monoclinic HfO2(010) with tungsten(110) top and bottom electrodes, C on O's site (1.4 Å outside the electrode's outer plane; nearest its centre are C at 0.0 Å, W at 2.1 Å and W at 2.1 Å) in a stack by PBEsol on r2SCAN geometries (remark: atoms' shifts narrowly missed their lab check; one small model of the interface; atoms move off their sites) => initial-state W 4f binding-energy shift caused by the defect (one atom 3.2 Å from the defect's centre) 0.06 eV, initial-state O 1s binding-energy shift caused by the defect (one atom 3.5 Å from the defect's centre) 0.06 eV, initial-state O 1s binding-energy shift caused by the defect (one atom 3.6 Å from the defect's centre) -0.07 eV, initial-state W 4f binding-energy shift caused by the defect (one atom 3.6 Å from the defect's centre) 0.01 eV, initial-state O 1s binding-energy shift caused by the defect (one atom 3.8 Å from the defect's centre) -0.07 eV, initial-state W 4f binding-energy shift caused by the defect (one atom 3.8 Å from the defect's centre) -0.45 eV